Ca4GeS5 (I4) by r2SCAN meta-GGA → volume 23 Å³ per atom
SnPt6Zr (P4/mmm, #123) by DFT (PBEsol) → density of states within about 0.4 eV of the Fermi level 0.312 states/eV per atom